Q: What does TASK give for monoclinic VNO (space group P2₁/c, monoclinic)?
A: The harmonic mean of the directional hole effective masses is 0.852 m₀.

Task: estimate the GLLB-SC result for trigonal Sc₂GaN₃ (space group P3̄m1, trigonal).
Answer: harmonic mean of the directional hole effective masses 0.790 m₀

Q: What does r2SCAN+D3(BJ) give for CsAlTe2 (space group C2/c)?
A: The harmonic mean of the directional hole effective masses is 0.880 m₀.

Task: estimate the r²SCAN result for triclinic Cd₂MgZn₃O₆ (space group P1, triclinic).
Answer: harmonic mean of the directional hole effective masses 0.564 m₀

Task: estimate the PBEsol result for tetragonal LiYTe₂ (space group I4₁/amd, tetragonal).
Answer: harmonic mean of the directional hole effective masses 0.320 m₀, Voigt–Reuss–Hill shear modulus 25.07 GPa, VRH Young's modulus 62.52 GPa, elastic stiffness constant C11 111.5 GPa and elastic stiffness constant C12 18.93 GPa

Q: What does vdW-DF-cx give for rhombohedral Sn₂TiSiO₆ (space group R3, rhombohedral)?
A: The harmonic mean of the directional hole effective masses is 0.437 m₀.

Task: estimate the r2SCAN+D3(BJ) result for V4I5Br3 (space group Cm) (remark: not the ground state; doubtful).
Answer: harmonic mean of the directional hole effective masses 3.494 m₀

Q: What does PBEsol give for orthorhombic SbGaO₃ (space group Pcca, orthorhombic)?
A: The harmonic mean of the directional hole effective masses is 0.988 m₀.